Simulation summary

With r2SCAN+rVV10, we obtain for monoclinic Cd2Zn2Te3Se (C2) a calculated band-gap energy of 1.31 eV.
With HSE06, we obtain for trigonal Na2Ba4O5 (P-3m1) a calculated band-gap energy of 3.64 eV.
Calculations on Ca2MgSc2HfO8 (P21/c) with HSE06 yield a calculated band-gap energy of 5.36 eV.
With HSE06, we obtain for monoclinic CsRbGdLuO4 (P2/m) a calculated band-gap energy of 3.96 eV.
With an optimally tuned hybrid with spin-orbit coupling, we obtain for monoclinic ZnSc3InGa4TiO15 (C2) a calculated band-gap energy of 4.99 eV.
Calculations on triclinic Nb8O9N7 (P1) with r2SCAN yield a calculated band-gap energy of 0.00 eV.
With r2SCAN, we obtain for hexagonal Mn2InN (P6_3/mmc) a calculated band-gap energy of 0.00 eV.
Calculations on rhombohedral Ca2GaSbO6 (R-3) with r2SCAN+rVV10 yield a calculated band-gap energy of 3.24 eV.